gas-phase reaction PtCpMe3 → PtCpMe2 + Me
functional: PBE0-D3(BJ)
interatomic distance from platinum to the carbon atom of the leaving ligand in the reactant: 2.051 Å
total Mayer-Wiberg bond order to the leaving ligand: 0.72
relaxed stretching force constant of the bond being broken: 253 N/m
Bader fragment charge of the leaving ligand before dissociation: -0.12 e
bond snapping energy (electronic, unrelaxed fragments): 291 kJ mol⁻¹

freestanding HfO2 membrane with (112) faces and 6 cation layers, derived from the tetragonal P42/nmc polymorph, indexing cell: 3.6 × 3.6 × 5.2 Å, adsorbates: none, symmetry: constrained
functional: one-shot HSE06 on r2SCAN+rVV10 orbitals and geometries
remark: not checked against measurements; keeps its phase only while its symmetry is held; the k-mesh can miss a band edge
average ionization potential of the two surfaces: 6.26 eV
depth of the conduction band minimum below the vacuum level, averaged over both faces: 1.26 eV
theoretical electronic band gap (counting any surface states): 5.01 eV